DFT results

At the RPBE on rescaled r2SCAN geometries level, B trapped at a vacancy of Ta in TaSi2 [P6222] (B next to 4 Si) (remark: not checked against measurements) shows a binding energy E_b between the vacancy and the B interstitial (zero-point vibrations omitted, positive if binding is favourable) of 0.60 eV and a B–vacancy binding energy (relative to interstitial B, positive for attraction, with r2SCAN ZPE correction) of 0.60 eV. At the r2SCAN level, the bound B–vacancy pair, with the vacancy on the V site, in divanadium nitride (V2N) [P-31m] (B next to 1 N) (remark: not checked against measurements; the lowest interstitial has a host atom off its site, which may take a high barrier to reach; in the undisturbed crystal it would dissolve less, bind to vacancies more strongly and perhaps move faster) shows a binding energy E_b between the vacancy and the B interstitial (zero-point vibrations omitted, positive if binding is favourable) of 0.28 eV and a vacancy trapping energy of interstitial boron with zero-point correction (positive when trapping is favorable) of 0.31 eV.